Calculated properties

Hf2BC in Cmcm by DFT (r2SCAN) -> net spin moment 0.00 μB per atom